Calculated properties

[DFT (LDA)] In₂PCl (P6̄m2, hexagonal): volume per atom = 31 Å3/atom
[DFT (LDA)] Ge₂As₂Te₅ (P3̄m1, trigonal), at 2 GPa: volume per atom = 25 Å3/atom
[HSEsol] ordered In₀.₈Al₀.₂As (Cm, monoclinic): calculated electronic band gap = 0.8 eV
[DFT-PBE] Cd3HgS3Se (P3m1): elastic tensor component C44 = 13.44 GPa, Poisson's ratio (Voigt–Reuss–Hill average) = 0.358, v_L (polycrystal) = 3.627 km s⁻¹, polycrystalline transverse sound velocity = 1.706 km s⁻¹, Θ_D (elastic) = 190.0 K
[BLYP] Co₃Ni₃Cd₂N₂ (P4mm, tetragonal): magnetization M = 0.3 μB per atom
[RPBE] TiNbN₂ (P4/mmm, tetragonal): ΔH_f = -1.4 eV per atom
[DFT-PBE] Li₂Sb₂O₃Te₃ (R3, rhombohedral): density of states within about 0.2 eV of the Fermi energy = 0.100 states/eV per atom
[DFT-PBEsol] ZrSnSi₂O₈ (Pm, monoclinic), on the lattice of ZrTiSi2O8 (remark: doubtful): hole conductivity effective mass (directional harmonic mean) = 2.790 mₑ
[rVV10] WPtSe₄ (P3m1, trigonal), on the lattice of WSnSe4: density of states within about 0.2 eV of the Fermi energy = 0.235 states/eV per atom
[DFT-PBE] TaHfC₂ (P4/mmm, tetragonal): density of states within about 0.2 eV of the Fermi energy = 0.266 states/eV per atom, average band velocity magnitude at E_F = 8.059 10⁵ m/s
[DFT-PBEsol] CsTaS₃ (P6₃mc, hexagonal), +1% biaxial strain in the (0001) plane: volume per atom = 28 Å3/atom
[PET-OMat-S (machine-learned potential)] FePtPd (P3m1, trigonal) (remark: not the ground state): wavenumber of the lowest-lying optical phonon at the Brillouin zone centre (negative if imaginary) = 68.82 cm⁻¹
[rVV10] palladium (Fm3̄m, cubic): density of states within about 0.2 eV of the Fermi energy = 2.404 states/eV per atom, average band velocity magnitude at E_F = 2.689 10⁵ m/s, modulus of rigidity (Hill average) = 40.08 GPa, E_Hill = 111.1 GPa, elastic tensor component C11 = 190.0 GPa, elastic tensor component C12 = 147.5 GPa [expt.: shear modulus = 43.5 GPa (fcc), Young's modulus = 124 GPa (fcc), C11 = 227.1 GPa (cubic, single crystal), C12 = 176.1 GPa (0 K, adiabatic)]
[PET-OMat-S (machine-learned potential)] Ba₂ZrTiO₆ (Pmm2, orthorhombic), -1.6% uniaxial strain along [100]: volume per atom = 14 Å3/atom
[DFT-PBEsol] ordered CdS₀.₅Se₀.₅ (P3m1, trigonal), +0.5% uniaxial strain along [0001]: calculated electronic band gap = 0.6 eV
[DFT-PBE] Ti₅NbC₃N₃ (P3m1, trigonal), -2% uniaxial strain along [1-100]: lattice parameter a = 3.006 Å, c lattice constant = 15.10 Å, mass density = 5.697 g/cc, average nearest-neighbor distance = 2.127 Å, shortest Ti nearest-neighbour distance = 2.109 Å, longest Ti bond length in the first coordination shell = 2.168 Å
[MACE-MPA-0 (machine-learned potential)] CoNi₃Si₄ (Pm, monoclinic): ΔH_f = -0.5 eV per atom
[PET-OMat-S (machine-learned potential)] HfZrN2 (Pmmn): volume per atom = 12 Å3/atom
[RPBE] lead niobate (R3, rhombohedral): hole conductivity effective mass (directional harmonic mean) = 2.055 mₑ
[DFT-PBEsol] ordered Ge₀.₅Si₀.₅O₂ (Cmmm, orthorhombic), -0.75% uniaxial strain along [100]: longest Si bond length in the first coordination shell = 1.803 Å, average transverse strain = 0.101 %
[DFT-r2SCAN] Sr₂OsGaO₆ (Fm3̄m, cubic) (remark: not the ground state): magnetization M = 0.3 μB per atom
[DFT-PBEsol] ZnGaAlO₄ (Imma, orthorhombic), +1% biaxial strain in the (001) plane, other dimensions held (remark: doubtful): hole conductivity effective mass (directional harmonic mean) = 1.545 mₑ
[DFT-PBEsol] anti-Ruddlesden-Popper Ca4Sb2O (I4/mmm), on the lattice of Ca4Bi2O: average nearest-neighbor distance = 2.694 Å, average Sb-site bond length (9 nearest neighbors) = 3.296 Å
[DFT-PBEsol] Ba₂TiSnO₆ (P4/mmm, tetragonal): calculated electronic band gap = 1.6 eV